| compound | space group | case | functional | remark | ΔH_f [eV/atom] | measured |
|---|---|---|---|---|---|---|
| Pb2SrIrO6 (lead strontium iridium oxide) | Fm-3m | - | LDA | - | -1.7 | - |
| Cs4NiAu6Ge2 | R-3m | - | PBE | - | -0.3 | - |
| NbSnSe3Te | P3m1 | - | rVV10 | - | -0.3 | - |
| HfZrTi2O8 | Pm | - | r2SCAN | doubtful: it includes the strain energy of another functional's geometry | -3.5 | - |
| InGaO3 (indium gallium oxide) | P63/mmc | - | rSCAN | - | -2.0 | - |
| NbSiCSn | R3m | - | r2SCAN+rVV10 | - | 0.5 | - |
| LaBiAl2O6 (lanthanum bismuth aluminum oxide) | Imm2 | - | LDA | doubtful: it includes the strain energy of another functional's geometry | -3.1 | - |
| HfZrSe4 (hafnium zirconium selenide) | Pmmn | - | SevenNet-0+D3(BJ) (machine-learned potential) | - | -1.2 | - |
| Cs2WBr3I3 | R3m | - | LAK | doubtful: it includes the strain energy of another functional's geometry | -1.2 | - |
| LaYGa2O6 (lanthanum yttrium gallium oxide) | P3m1 | - | MACE-MPA-0 (machine-learned potential) | - | -2.5 | - |
| Rh-Ni-Cu-Al compound Rh2NiCu2Al5 | C2/m | - | PBE | doubtful: it includes the strain energy of another functional's geometry | -0.6 | - |
| BaCaSn2O6 (barium calcium tin oxide) | P4/mmm | - | PBE | - | -2.1 | - |
| SnO (tin oxide) | Cmc21 | - | LDA | doubtful: it relaxed to a cell whose proportions differ from the given one's by over 8% | -1.4 | SnO (tetragonal, P4/nmm): formation enthalpy = -286 kJ/mol, or -1.48 eV/atom |
| InNbO4 (indium niobium oxide) | Cmmm | - | LDA | doubtful: it includes the strain energy of another functional's geometry | -2.6 | - |
| CSi3O8 | P3m1 | - | SevenNet-0 (machine-learned potential) | - | -2.2 | - |
| MgHgTe10 (magnesium mercury telluride) | C2/m | - | SevenNet-l3i5 (machine-learned potential) | - | -0.1 | - |
| WGe2SiO8 | C2 | - | PBEsol | - | -1.9 | - |
| GdGa3B4O12 | R32 | - | MACE-MPA-0 (machine-learned potential) | - | -2.5 | - |
| TiSiC2 | P3m1 | - | PBE | - | -0.1 | - |
| Ni-Sn-Bi compound Ni3Sn3Bi | Cm | - | vdW-DF2 | - | 0.1 | - |
| In2AlGaO6 (indium aluminum gallium oxide) | R3 | - | r2SCAN | doubtful: it includes the strain energy of another functional's geometry | -2.2 | - |
| Ga6NP2As3 | P3m1 | - | MACE-MPA-0 (machine-learned potential) | - | -0.3 | - |
| Sc2Bi2As3I3 | C2/m | - | WC | doubtful: it includes the strain energy of another functional's geometry | -0.7 | - |
| IrPt2NiSi4 (iridium platinum nickel silicide) | Pm | - | revPBE | doubtful: it includes the strain energy of another functional's geometry | -0.6 | - |
| LaNbSe4 (lanthanum niobium selenide) | P-4m2 | - | PBEsol | - | -0.9 | - |
| TiTaNbC3 | P-3m1 | P-3m1 order with 33% unlike pairs | PET-OMat-S (machine-learned potential) | - | -0.7 | - |
| In2PAs | R3m | - | LDA | - | -0.2 | - |
| HfZr3C3N | R3m | - | PET-OMat-S (machine-learned potential) | - | -1.2 | - |
| RuPdGe2 (ruthenium palladium germanide) | Pmc21 | - | r2SCAN | - | -0.4 | - |
| CaAl2HfO6 (calcium aluminum hafnium oxide) | R32 | - | SevenNet-l3i5 (machine-learned potential) | - | -3.1 | - |
| Y-Ga-Tl compound YGaTl | P-62m | - | SevenNet-l3i5 (machine-learned potential) | - | -0.4 | - |
| CuMnTiO4 (copper manganese titanium oxide) | Imma | - | PBE+U | - | -2.3 | - |